ordered CdSi0.5Ge0.5P0.5As1.5 [P1, triclinic] / DFT-PBEsol / mean electron mass: 0.04 electron masses